{"compound": "interstitial O near the interface of amorphous HfO2 on monolayer MoS2", "system": "0.1 Å into the monolayer MoS2 from interface 1, bonded to 1 S at charge 0, bonded to 1 H + 1 Hf at charge -2", "method": "TASK", "remark": "one site in one model; one charge is only metastable; the same calculation in HSE06 missed its lab check", "defect level (0/-1) above the valence band edge of monolayer MoS2 [eV]": 1.96}